Calculated properties

With rev-vdW-DF2//r²SCAN+rVV10, we obtain for the reaction [C5H9O2]* + Ru(EtCp)2 → EtCp* + [C5H9O2]Ru(EtCp) (Ru(EtCp)2 = bis(ethylcyclopentadienyl)ruthenium) at a full inhibitor layer of pivalic acid (bound by tBuCOOH + NH2* → C5H9O2* + NH3; 3.4 per nm²) on amorphous Si3N4, surface groups: 4.3 NH2/nm² + 4.3 NH/nm² (1.16 nm² of surface per supercell) (remark: not checked against measurements; from a constrained structure, not a true saddle; its edge-sharing tetrahedra may be unusually reactive; one patch of a glass that a learned potential made; other bonds change too; the slab has a lower form) a transition-state level, with the zero of energy at the separated reactants of 8.62 eV and an activation energy E_a referenced to the adsorbed state of 9.19 eV. Calculations on SrNi4Sn2 in I4/mcm (r2SCAN structure) with HSE yield a (ρ₀λ)_a, constant mean free path of 19.0 ×10⁻¹⁶ Ω m², a ρ₀λ product along c (constant mean free path approximation) of 10.1 ×10⁻¹⁶ Ω m² and a ρ_0λ from the directionally averaged conductivity in the constant-mean-free-path approximation of 14.7 ×10⁻¹⁶ Ω m².